Calculated properties

Sb₂TeS₂ (#62), temperature: 900, bands: hse06, carriers: holes, doping: 19
functional: AMSET without the carriers' screening of phonons (r2SCAN's bands fitted to HSE06's, with spin-orbit coupling)
Seebeck coefficient calculated with AMSET at 900 K and a hole concentration of 10¹⁹ cm⁻³: 500 μV K⁻¹
peak thermoelectric power factor (PF) for holes calculated with AMSET at 900 K: 2.6 μW/(cm K²)
doping-optimised p-type AMSET power factor along the most favourable axis at 900 K: 3.5 μW/(cm K²)
thermoelectric power factor (PF) anisotropy ratio, best/worst axis, with hole doping optimized for the best axis (AMSET, T = 900 K): 1.9
peak p-type ZT at 900 K with an assumed lattice thermal conductivity: 0.20

CuHgZnInTe₄ (#82), temperature: 900, bands: hse06, carriers: holes, doping: 19
functional: AMSET without the carriers' screening of phonons (r2SCAN's bands fitted to HSE06's, with spin-orbit coupling)
Seebeck coefficient calculated with AMSET at 900 K and a hole concentration of 10¹⁹ cm⁻³: 405 μV K⁻¹
peak thermoelectric power factor (PF) for holes calculated with AMSET at 900 K: 19.1 μW/(cm K²)
doping-optimised p-type AMSET power factor along the most favourable axis at 900 K: 19.5 μW/(cm K²)
thermoelectric power factor (PF) anisotropy ratio, best/worst axis, with hole doping optimized for the best axis (AMSET, T = 900 K): 1.0
peak p-type ZT at 900 K with an assumed lattice thermal conductivity: 0.98

CsYHf2Te6 (Cmc21), temperature: 900, bands: hse06, carriers: holes, doping: 19
functional: AMSET without the carriers' screening of phonons (r2SCAN's bands fitted to HSE06's, with spin-orbit coupling)
Seebeck coefficient calculated with AMSET at 900 K and a hole concentration of 10¹⁹ cm⁻³: 284 μV K⁻¹
peak thermoelectric power factor (PF) for holes calculated with AMSET at 900 K: 4.6 μW/(cm K²)
doping-optimised p-type AMSET power factor along the most favourable axis at 900 K: 7.1 μW/(cm K²)
thermoelectric power factor (PF) anisotropy ratio, best/worst axis, with hole doping optimized for the best axis (AMSET, T = 900 K): 1000
peak p-type ZT at 900 K with an assumed lattice thermal conductivity: 0.35

Y₃InTe₆ (#36), temperature: 900, bands: hse06, carriers: holes, doping: 19
functional: AMSET without the carriers' screening of phonons (r2SCAN's bands fitted to HSE06's, with spin-orbit coupling)
Seebeck coefficient calculated with AMSET at 900 K and a hole concentration of 10¹⁹ cm⁻³: 429 μV K⁻¹
peak thermoelectric power factor (PF) for holes calculated with AMSET at 900 K: 7.3 μW/(cm K²)
doping-optimised p-type AMSET power factor along the most favourable axis at 900 K: 11.6 μW/(cm K²)
thermoelectric power factor (PF) anisotropy ratio, best/worst axis, with hole doping optimized for the best axis (AMSET, T = 900 K): 2.6
peak p-type ZT at 900 K with an assumed lattice thermal conductivity: 0.53

SiC4 (Pn-3m), temperature: 900, bands: hse06, carriers: holes, doping: 19
functional: AMSET without the carriers' screening of phonons (r2SCAN's bands fitted to HSE06's, with spin-orbit coupling)
Seebeck coefficient calculated with AMSET at 900 K and a hole concentration of 10¹⁹ cm⁻³: 600 μV K⁻¹
peak thermoelectric power factor (PF) for holes calculated with AMSET at 900 K: 6.9 μW/(cm K²)
doping-optimised p-type AMSET power factor along the most favourable axis at 900 K: 6.9 μW/(cm K²)
thermoelectric power factor (PF) anisotropy ratio, best/worst axis, with hole doping optimized for the best axis (AMSET, T = 900 K): 1.0
peak p-type ZT at 900 K with an assumed lattice thermal conductivity: 0.52

ZrAuAl (#216), temperature: 900, bands: hse06, carriers: holes, doping: 19
functional: AMSET without the carriers' screening of phonons (r2SCAN's bands fitted to HSE06's, with spin-orbit coupling)
Seebeck coefficient calculated with AMSET at 900 K and a hole concentration of 10¹⁹ cm⁻³: 423 μV K⁻¹
peak thermoelectric power factor (PF) for holes calculated with AMSET at 900 K: 61.9 μW/(cm K²)
doping-optimised p-type AMSET power factor along the most favourable axis at 900 K: 61.9 μW/(cm K²)
thermoelectric power factor (PF) anisotropy ratio, best/worst axis, with hole doping optimized for the best axis (AMSET, T = 900 K): 1.0
peak p-type ZT at 900 K with an assumed lattice thermal conductivity: 2.31

Ag₂In₂Te₃Se (#5), temperature: 900, bands: hse06, carriers: holes, doping: 19
functional: AMSET without the carriers' screening of phonons (r2SCAN's bands fitted to HSE06's, with spin-orbit coupling)
Seebeck coefficient calculated with AMSET at 900 K and a hole concentration of 10¹⁹ cm⁻³: 429 μV K⁻¹

calcium antimonide (#62), temperature: 900, bands: hse06, carriers: holes, doping: 19
functional: AMSET without the carriers' screening of phonons (r2SCAN's bands fitted to HSE06's, with spin-orbit coupling)
Seebeck coefficient calculated with AMSET at 900 K and a hole concentration of 10¹⁹ cm⁻³: 518 μV K⁻¹
peak thermoelectric power factor (PF) for holes calculated with AMSET at 900 K: 2.9 μW/(cm K²)
doping-optimised p-type AMSET power factor along the most favourable axis at 900 K: 4.1 μW/(cm K²)
thermoelectric power factor (PF) anisotropy ratio, best/worst axis, with hole doping optimized for the best axis (AMSET, T = 900 K): 2.5
peak p-type ZT at 900 K with an assumed lattice thermal conductivity: 0.23

Cd₂Te₃O₈ (#15), temperature: 900, bands: hse06, carriers: holes, doping: 19
functional: AMSET without the carriers' screening of phonons (r2SCAN's bands fitted to HSE06's, with spin-orbit coupling)
Seebeck coefficient calculated with AMSET at 900 K and a hole concentration of 10¹⁹ cm⁻³: 603 μV K⁻¹
peak thermoelectric power factor (PF) for holes calculated with AMSET at 900 K: 0.8 μW/(cm K²)
doping-optimised p-type AMSET power factor along the most favourable axis at 900 K: 1.0 μW/(cm K²)
thermoelectric power factor (PF) anisotropy ratio, best/worst axis, with hole doping optimized for the best axis (AMSET, T = 900 K): 1.7
peak p-type ZT at 900 K with an assumed lattice thermal conductivity: 0.07

Ba₃BiN (#194), temperature: 900, bands: hse06, carriers: holes, doping: 19
functional: AMSET without the carriers' screening of phonons (r2SCAN's bands fitted to HSE06's, with spin-orbit coupling)
Seebeck coefficient calculated with AMSET at 900 K and a hole concentration of 10¹⁹ cm⁻³: 338 μV K⁻¹
peak thermoelectric power factor (PF) for holes calculated with AMSET at 900 K: 4.9 μW/(cm K²)
doping-optimised p-type AMSET power factor along the most favourable axis at 900 K: 5.9 μW/(cm K²)
thermoelectric power factor (PF) anisotropy ratio, best/worst axis, with hole doping optimized for the best axis (AMSET, T = 900 K): 2.0
peak p-type ZT at 900 K with an assumed lattice thermal conductivity: 0.35

AgScTe₂ (#186), temperature: 900, bands: hse06, carriers: holes, doping: 19
functional: AMSET without the carriers' screening of phonons (r2SCAN's bands fitted to HSE06's, with spin-orbit coupling)
Seebeck coefficient calculated with AMSET at 900 K and a hole concentration of 10¹⁹ cm⁻³: 299 μV K⁻¹
peak thermoelectric power factor (PF) for holes calculated with AMSET at 900 K: 11.6 μW/(cm K²)
doping-optimised p-type AMSET power factor along the most favourable axis at 900 K: 11.9 μW/(cm K²)
thermoelectric power factor (PF) anisotropy ratio, best/worst axis, with hole doping optimized for the best axis (AMSET, T = 900 K): 1.0
peak p-type ZT at 900 K with an assumed lattice thermal conductivity: 0.52

SnSe2 (I-42d), temperature: 900, bands: hse06, carriers: holes, doping: 19
functional: AMSET without the carriers' screening of phonons (r2SCAN's bands fitted to HSE06's, with spin-orbit coupling)
Seebeck coefficient calculated with AMSET at 900 K and a hole concentration of 10¹⁹ cm⁻³: 526 μV K⁻¹
peak thermoelectric power factor (PF) for holes calculated with AMSET at 900 K: 4.0 μW/(cm K²)
doping-optimised p-type AMSET power factor along the most favourable axis at 900 K: 4.1 μW/(cm K²)
thermoelectric power factor (PF) anisotropy ratio, best/worst axis, with hole doping optimized for the best axis (AMSET, T = 900 K): 1.1
peak p-type ZT at 900 K with an assumed lattice thermal conductivity: 0.31